Computed values

* Sn₂Ta (space group Fddd), structure optimized with r2SCAN, axes chosen so that c > b > a: LAK Fermi velocity averaged over the Fermi surface 5.18 ×10⁵ m/s
* hexagonal Laves phase Cr₂Ta, r²SCAN geometry: r2SCAN+SOC Fermi velocity averaged over the Fermi surface 2.67 ×10⁵ m/s
* Al₂Ba₃Ge₂ (space group Immm), structure optimized with r2SCAN, axes chosen so that c > b > a: r2SCAN Fermi velocity averaged over the Fermi surface 3.87 ×10⁵ m/s
* LuPb3 (space group Pm-3m), r2SCAN structure: r2SCAN+SOC Fermi velocity averaged over the Fermi surface 7.64 ×10⁵ m/s
* B2 RhMg, r²SCAN geometry: HSE06 Fermi velocity averaged over the Fermi surface 9.72 ×10⁵ m/s
* Ni₂SrP₂ (space group I4/mmm), r²SCAN geometry: r2SCAN+SOC Fermi velocity averaged over the Fermi surface 5.26 ×10⁵ m/s
* CoYC₂ (space group Amm2), structure optimized with r2SCAN, axes chosen so that c > b > a: HSE06 Fermi velocity averaged over the Fermi surface 3.05 ×10⁵ m/s
* PtBaP (space group P2₁3), r²SCAN geometry: r2SCAN Fermi velocity averaged over the Fermi surface 3.11 ×10⁵ m/s
* PdTe2 (space group P-3m1), r2SCAN structure: r2SCAN+SOC (remark: without dispersion, so weakly bound layers or chains may lie too far apart) Fermi velocity averaged over the Fermi surface 7.47 ×10⁵ m/s
* Sn₆Ru₄Y (space group I4̄2m), r²SCAN geometry: r2SCAN Fermi velocity averaged over the Fermi surface 1.74 ×10⁵ m/s
* AlV₂C MAX phase (space group P6₃/mmc), r²SCAN geometry: PBEsol Fermi velocity averaged over the Fermi surface 3.81 ×10⁵ m/s
* Ni₂LaGe₂ (space group I4/mmm), r²SCAN geometry: r2SCAN Fermi velocity averaged over the Fermi surface 4.89 ×10⁵ m/s
* SnTiSb (space group Fddd), structure optimized with r2SCAN, axes chosen so that c > b > a: r2SCAN Fermi velocity averaged over the Fermi surface 4.68 ×10⁵ m/s
* Pt₄Lu₃ (space group R3̄), r²SCAN geometry: r2SCAN Fermi velocity averaged over the Fermi surface 5.16 ×10⁵ m/s
* MgHg2 (space group I4/mmm), r2SCAN structure: LAK Fermi velocity averaged over the Fermi surface 12.6 ×10⁵ m/s
* Ni₃S₂ (space group R32), r²SCAN geometry: r2SCAN Fermi velocity averaged over the Fermi surface 3.77 ×10⁵ m/s
* ThCr2Si2-type Pd₂LaAs₂, r²SCAN geometry: PBEsol Fermi velocity averaged over the Fermi surface 6.28 ×10⁵ m/s
* SnNiSc (space group P6̄2m), r²SCAN geometry: PBEsol Fermi velocity averaged over the Fermi surface 4.54 ×10⁵ m/s
* La5Ru2 (space group C2/c), r2SCAN structure, axes b < c < a: LAK Fermi velocity averaged over the Fermi surface 2.30 ×10⁵ m/s
* beta-Pt₃Nb, structure optimized with r2SCAN, axes chosen so that c > b > a: r2SCAN+SOC Fermi velocity averaged over the Fermi surface 3.38 ×10⁵ m/s
* Rh₃P₂ (space group P4̄m2), r²SCAN geometry: r2SCAN+SOC (remark: the lattice has imaginary phonons at 295 K in one or more functionals) Fermi velocity averaged over the Fermi surface 4.22 ×10⁵ m/s
* CrB-type YGe (space group Cmcm), geometry optimized at the r²SCAN level, axis convention c < a < b: PBEsol Fermi velocity averaged over the Fermi surface 5.13 ×10⁵ m/s
* A15 PtMo₃ (space group Pm3̄n), r²SCAN geometry: r2SCAN+SOC (remark: the lattice has imaginary phonons at 295 K in one or more functionals) Fermi velocity averaged over the Fermi surface 3.96 ×10⁵ m/s
* YPb3 (space group Pm-3m), r2SCAN structure: r2SCAN+SOC Fermi velocity averaged over the Fermi surface 7.23 ×10⁵ m/s
* Sc3OsC4 (space group C2/m), r2SCAN structure, axes b < c < a: HSE06 Fermi velocity averaged over the Fermi surface 5.50 ×10⁵ m/s
* L10 AgSbTe₂, r²SCAN geometry: PBEsol (remark: without dispersion, so weakly bound layers or chains may lie too far apart; the lattice has imaginary phonons at 295 K in one or more functionals) Fermi velocity averaged over the Fermi surface 8.69 ×10⁵ m/s
* Hf₃Te₂ (space group I4/mmm), r²SCAN geometry: HSE06 (remark: without dispersion, so weakly bound layers or chains may lie too far apart) Fermi velocity averaged over the Fermi surface 6.09 ×10⁵ m/s
* Ag₂SrGe₂ (space group I4/mmm), r²SCAN geometry: r2SCAN Fermi velocity averaged over the Fermi surface 9.10 ×10⁵ m/s
* Heusler AlScPd₂, r²SCAN geometry: HSE06 (remark: the lattice has imaginary phonons at 295 K in one or more functionals) Fermi velocity averaged over the Fermi surface 8.29 ×10⁵ m/s
* L12 Pt3Ga (space group Pm-3m), r2SCAN structure: HSE06 (remark: the lattice has imaginary phonons at 295 K in one or more functionals) Fermi velocity averaged over the Fermi surface 4.72 ×10⁵ m/s
* BaCdGe (space group P63/mmc), r2SCAN structure: LAK (remark: its Fermi surface is small, so slight doping could change this greatly) Fermi velocity averaged over the Fermi surface 4.02 ×10⁵ m/s
* lacunar spinel Ta₄GaSe₈, r²SCAN geometry: r2SCAN+SOC Fermi velocity averaged over the Fermi surface 1.39 ×10⁵ m/s